First-principles data

| Compound | Method | γ [J m⁻²] | Threshold chemical potential for clearing [eV] | Distance from a phase boundary [eV] | E_segr [eV] |
|---|---|---|---|---|---|
| (001) surface of Sb-containing Si at a relative H chemical potential of −0.35 eV | r²SCAN | 0.679 | -1.06 | 0.19 | -1.50 |